Calculations on La3Au3Sb4 (space group I-43d) (compare: mixture) with LDA against the same mixture yield an energy in LDA above the mixture of its competing phases of -73 meV per atom.
Calculations on Ni₇In₂Si₈O₂₆ (space group P1) (compare: mixture) with LDA against the same mixture yield an energy in LDA above the mixture of its competing phases of 59 meV per atom.
Calculations on MgNiF₆ (space group R3̄) (compare: mixture) with LDA against the same mixture yield an energy in LDA above the mixture of its competing phases of -106 meV per atom.
With LDA against the same mixture, we obtain for delafossite NdCuO₂ (compare: mixture) an energy in LDA above the mixture of its competing phases of 75 meV per atom.
With LDA against the same mixture, we obtain for Th₇Ni₃As₁₄ (space group Imm2) (compare: mixture) an energy in LDA above the mixture of its competing phases of 23 meV per atom.
With LDA against the same mixture, we obtain for Ru4Pt4Sb (space group Cmmm) (compare: mixture) an energy in LDA above the mixture of its competing phases of 45 meV per atom.
With LDA against the same mixture, we obtain for RbLuHfO4 (space group Pmc21) (compare: mixture) an energy in LDA above the mixture of its competing phases of 23 meV per atom.
Calculations on BaCuBi (space group P6₃/mmc) (compare: mixture) with LDA against the same mixture yield an energy in LDA above the mixture of its competing phases of 69 meV per atom.
With LDA against the same mixture, we obtain for BaSrZr2O6 (space group Imm2) (compare: mixture) an energy in LDA above the mixture of its competing phases of 11 meV per atom.
With LDA against the same mixture, we obtain for Li₂CdCl₄ (space group P2₁/m) (compare: mixture) an energy in LDA above the mixture of its competing phases of 49 meV per atom.
Calculations on Cs₄SrCl₆ (space group R3̄c) (compare: mixture) with LDA against the same mixture yield an energy in LDA above the mixture of its competing phases of 14 meV per atom.
With LDA against the same mixture, we obtain for HfCo₃B₂ (space group P6/mmm) (compare: mixture) an energy in LDA above the mixture of its competing phases of -138 meV per atom.
With LDA against the same mixture, we obtain for LaIr₃B₂ (space group P6/mmm) (compare: mixture) an energy in LDA above the mixture of its competing phases of 13 meV per atom.